First-principles data

At the GGA-PBEsol level, the (001) facet of Ta2WSi6 (C222) (film thickness 13.0 Å) shows a work function of 4.07 eV.
At the GGA-PBE level, the (11-20) surface of Li3InGa (R3m) (4.6 Å film) shows a work function of 3.47 eV.
At the GGA-PBEsol level, the (001) facet of palladium diantimonide (Pa-3) (film thickness 12.9 Å) shows a work function of 4.52 eV.
At the GGA-PBEsol level, the (010) facet of HfTaNbC3 (Imm2) (film thickness 4.5 Å) shows a work function of 3.30 eV.
According to GGA-PBE, the (010) surface of HfTiN2 (Pmmn) (8.8 Å film) has a work function of 2.22 eV.
According to DFT-LDA, the (110) facet of CoAgCu (I4mm) (film thickness 5.5 Å) has a work function of 4.92 eV.
According to GGA-PBE, the (100) surface of YPt2Ga2 (I4/mmm) (4.1 Å film) has a work function of 4.09 eV.
At the GGA-PBE level, a thin film exposing the (110) face of cadmium oxide (thickness ≈ 8 Å, Mg substituted for the outermost Cd) (remark: doubtful) shows a work function of 4.57 eV.
According to GGA-PBE, the (11-20) facet of RuPdSi4 (R-3m) (film thickness 6.0 Å) has a work function of 4.64 eV.
According to GGA-PBEsol, a free-standing 2D crystal of TaWS4 has a work function of 5.84 eV.
According to LAK, the (110) facet of MgAgAs-type ScAuSn (film thickness 16.1 Å) has a work function of 4.09 eV.
According to GGA-PBEsol, the (110) facet of Li2AgIn (F-43m) (film thickness 9.2 Å) has a work function of 3.96 eV.
At the PW91 level, the (001) facet of rocksalt indium arsenide (film thickness 11.3 Å) shows a work function of 4.51 eV. Measurements on InAs (F-43m) find a work function of 5.07 eV.
According to GGA-PBEsol, the (001) facet of nickel(II) sulfide (Fm-3m) (film thickness 14.0 Å) has a work function of 5.25 eV.
At the GGA-PBEsol level, the (10-10) facet of Pt2Al3 (P-3m1) (film thickness 3.6 Å) shows a work function of 4.65 eV.
According to GGA-PBEsol, the (10-10) facet of zirconium nitride (P63/mmc) (film thickness 8.2 Å) has a work function of 3.97 eV. In the lab, ZrN (Fm-3m) shows a work function of 3.9 eV.